crystal, symmetry, system, theory, remark, result
monoclinic TaSn2TiSe5S3, #6, -, r²SCAN+D3(BJ), -, average distance from S to its 3 nearest neighbors 2.525 angstrom; average distance from Se to its 3 nearest neighbors 2.664 angstrom
monoclinic FeNa3SiCO7, #11, -, DFT (PBEsol), not the ground state, magnetic moment per atom 0.4 μB per atom
SrCa3Zr4O12, P-42m, -, HSE06 hybrid DFT, -, calculated band gap Eg 5.4 eV
TaMoNiAl, F-43m, "(110) surface, 4.3 Å film", r2SCAN meta-GGA, -, "near-Fermi-level density of states (DOS, window half-width ≈ 0.2 eV) 0.671 states/eV per atom"
tetragonal PtRh2Sc3, #123, "(101) slab, 9.1 Å film", HSE12, doubtful: it includes the strain energy of another functional's geometry, surface energy per unit area 1.9 J/m2
K2PtSb2, Cmcm, "(100) surface, 6.9 Å film", mBEEF, -, electron affinity (EA) 1.9 eV
orthorhombic NiZrGe, #62, "(001) slab, 3.6 Å film", HSE06 hybrid DFT, doubtful: it includes the strain energy of another functional's geometry, surface energy per unit area 2.2 J/m2
orthorhombic CrF5, #57, "substitutional Mn impurity at the Cr site (Mn_{Cr}), 1 in 4", r2SCAN meta-GGA, doubtful: it includes the strain energy of another functional's geometry, ΔE_sub 1.5 eV
monoclinic TaSrF7, #11, "(010) slab, 7.2 Å film", DFT-LDA, -, electron affinity (EA) 4.0 eV
monoclinic Al5Cu3, #12, -, DFT (PBEsol), -, calculated band gap Eg 0.0 eV
monoclinic GaBiO3, #14, "(001) slab, 15.1 Å film", HISS+SOC, -, calculated band gap Eg 4.4 eV
orthorhombic PtNbSi, #62, "(010) slab, 9.5 Å film", HISS, -, calculated band gap Eg 0.0 eV
L12 Tl3Y, -, "neutral Y-on-Tl antisite (Y_{Tl}), 32-atom cell, Tl-rich", MACE-MPA-0 (machine-learned potential), -, E_form 1.0 eV
CaLa5, P4/mmm, "(110) surface, 10.3 Å film", HSEsol, -, calculated band gap Eg 0.0 eV
In4As3Sb, Pmm2, "Sn substituting for As (site 2 of 2), 1 in 12", r²SCAN+SOC, -, ΔE_sub 1.4 eV
rocksalt TaC, -, "substitutional Ge impurity at the C site (Ge_{C}), 1 in 27", optB86b-vdW, -, "near-Fermi-level density of states (DOS, window half-width ≈ 0.4 eV) 0.321 states/eV per atom"